First-principles data

* 4-µm-thick zinc-blende SiC drift layer with a doping concentration of 7×10¹⁵ cm⁻³: PBEsol energy relative to the phase-separated binaries 0.0 meV per atom
* beryllium-doped BAs with a dopant concentration of 10^19.7 cm⁻³, grown at 900 °C and anion share 0.5: VASP (PBEsol with hybrid band edges) log10 p (cm^-3) 19.70, acceptor level above the valence band maximum 0.0474 eV, dopant supersaturation 0.232 eV
* CsBaBr3 in Pnma: r2SCAN+rVV10 ΔE_f -2.3 eV/atom
* 1200 °C-annealed 4H-SiC grown in 10^−1 bar of hydrogen at 1800 °C (anion share 0.5) and doped to 10^17.5 Al atoms/cm³ and 10^20.7 Ge atoms/cm³: VASP (PBEsol with hybrid band edges) (remark: hydrogen from H2 or its compound with the anion, whichever gives it the lower chemical potential; in holes, at the solubility limit) log10 of the maximum achievable doping in cm⁻³ 17.70
* Ti Σ7(21-30) with Be and Ni: VASP (PBEsol) grain boundary formation energy -0.053 J/m^2, solute segregation energy -0.660 eV per solute, excess free volume per unit boundary area 0.603 Å
* KMg2InCl6 in P4/mmm: r2SCAN+rVV10 D_calc 2.86 g cm⁻³, atomisation energy per atom 3.50 eV/atom
* Cd2PdF6 in Cmce: r2SCAN+rVV10 D_calc 6.36 g cm⁻³, formation energy with respect to competing phases 23 meV per atom, atomisation energy per atom 3.52 eV/atom
* homoepitaxial growth of Cu on Cu(100) strained by +2%, at 355 K and a flux of 0.1 ML s⁻¹: PBE hop and exchange barriers with kinetic Monte Carlo fraction of atoms incorporated into the seed layer by exchange 0.0 %
* Lu2HfO4I2 in I4/mmm: r2SCAN+rVV10 ΔE_f -3.2 eV/atom
* CsYbP in P4/nmm, (001) surface: r2SCAN+rVV10 work function 2.2 eV
* InAs at +1.7% strain: PBEsol energy relative to the phase-separated binaries 0.0 meV per atom
* YCuS2 in Pnma, compare: structure: BEEF-vdW against the same structure BEEF-vdW excess energy over the more stable structure reported for the trial -11 meV per atom
* ScTi10As12 in P31m, (11-20) surface: r²SCAN surface formation energy 1.1 J/m^2
* CsCl-type MgRh in Pm-3m: PBEsol ΔE_f -0.4 eV/atom
* Ga4Si in F-43m, (111) surface: r2SCAN+rVV10 (remark: may be polar) surface formation energy 0.4 J/m^2
* PtIn3 in P4_2/mnm, (001) surface: PBE surface formation energy 0.3 J/m^2